Calculated properties

c-In2O3, O self-interstitial (O_i), charge -1, spin 1/2, about C1 symmetry, nucleus: In with 7 O at 2.14 to 2.38 Å, 2.38 Å from the atom with the most spin by HSE06 (remark: this charge is never the stable one; the isotropic part lacks core polarization) → smallest-magnitude principal value of the ¹¹⁵In hyperfine tensor -148 MHz, ¹¹⁵In A-tensor principal component (middle in magnitude) -161 MHz, principal ¹¹⁵In hyperfine coupling constant of largest magnitude -162 MHz
InGaZnO4 (P2/m), vacancy of O next to a vacancy of Zn, Ga and Zn ordered in rows, charge +1, spin 1/2, on the O site with 2 Ga and 2 Zn at a mean 1.99 Å, about C1 symmetry, nucleus: In with 6 O at 2.12 to 2.23 Å, 2.22 Å from the atom with the most spin by HSE06 (remark: the isotropic part lacks core polarization) → smallest-magnitude principal value of the ¹¹⁵In hyperfine tensor -200 MHz, ¹¹⁵In A-tensor principal component (middle in magnitude) -207 MHz, principal ¹¹⁵In hyperfine coupling constant of largest magnitude -209 MHz